DFT results

| crystal | space group | system | experiment | theory | Θ_D (elastic) [K] |
|---|---|---|---|---|---|
| indium gallium phosphide In2GaP3 | I-4m2 | - | - | DFT-PBEsol | 328.4 |
| Pd | Fm-3m | - | Debye temperature 270 K (resistivity, high-temperature value, from about a third of theta to theta) | MEAM (force field) | 279.3 |
| BaYO3 | Imma | - | - | AM05 | 352.3 |
| PbSe | P63/mmc | - | PbSe (Fm-3m): Debye temperature 138 K (200 K, calorimetric) | GFN1-xTB (tight binding) | 233.4 |
| hafnium tungsten carbide HfWC | P3m1 | - | - | vdW-DF2 | 375.8 |
| gallium aluminum antimonide GaAlSb2 | P3m1 | - | - | DFT-PBEsol | 264.2 |
| Mg3SSeTe | P3m1 | - | - | DFT-PBE | 248.2 |
| In3GaPSb3 | Amm2 | - | - | PET-MAD-S 1.6 (machine-learned potential) | 220.5 |
| TaSiC2 | P3m1 | - | - | DFT-PBEsol | 512.8 |
| SiGe | Imm2 | - | - | MACE-MPA-0 (machine-learned potential) | 401.5 |
| indium gallium aluminum phosphide In3Ga2AlP6 | C222 | at the lattice parameters of In3Ga2AlAs6 | - | DFT-PBEsol | 345.4 |
| ThTiB4 | Cmmm | - | - | DFT-PBEsol | 706.6 |
| Ga3P2As | P3m1 | - | - | DFT (LDA) | 405.1 |
| InGaPSb | Pmm2 | - | - | DFT-PBEsol | 266.0 |
| Ga4As3Sb | Amm2 | - | - | GFN1-xTB (tight binding) | 257.1 |
| indium gallium aluminum arsenide In3Ga4AlAs8 | Pm | - | - | PET-OMat-S (machine-learned potential) | 283.0 |
| cadmium mercury zinc sulfide CdHgZn2S4 | P3m1 | - | - | DFT-PBEsol | 245.4 |
| HfGe2Si3N8 | C2 | - | - | DFT-PBEsol | 605.2 |
| SnSiO4 | Cmmm | - | - | DFT-PBE | 706.3 |
| lead sulfide PbS | P63/mmc | - | PbS (cubic, Fm-3m): Debye temperature 227 K (single crystal) | MACE-MPA-0 (machine-learned potential) | 190.5 |
| barium palladium oxide BaPdO2 | P4/mmm | - | - | SevenNet-l3i5 (machine-learned potential) | 336.8 |
| wurtzite InP | - | - | InP (F-43m): Debye temperature 425 K | DFT-PBE | 291.1 |
| InGaNAs | I212121 | - | - | PBE+D3(BJ) | 316.3 |
| Ge9Si | I-4m2 | - | - | DFT (LDA) | 377.5 |
| YGa2 | P6/mmm | - | - | DFT-PBEsol | 371.2 |
| YSiGeNbS8 | I-4m2 | - | - | DFT (LDA) | 383.0 |
| rock-salt InN | Fm-3m | - | InN (P63mc): Debye temperature 660 K (298 K) | PET-MAD-S 1.6 (machine-learned potential) | 502.4 |
| platinum mercury oxide Pt3HgO6 | Cmmm | - | - | DFT-PBEsol | 349.4 |
| lithium hafnium tungsten oxide Li2HfWO6 | R3 | - | - | DFT-PBE | 504.1 |
| Mg2HgS2Se | Cm | - | - | DFT-r2SCAN | 231.8 |
| gallium aluminum arsenide Ga4AlAs5 | I-4m2 | - | - | GFN1-xTB (tight binding) | 283.5 |
| scandium indium aluminum nitride Sc3In2Al3N8 | Cm | Cm ordering, 67% unlike pairs | - | PET-OMAD-S+D3(BJ) (machine-learned potential) | 655.0 |